Simulation summary

- Cs2SrMnBr6 (No. 164), (10-10) facet, d_slab = 20.0 Å: DFT-HSE06 E_surf 0.06 J/m2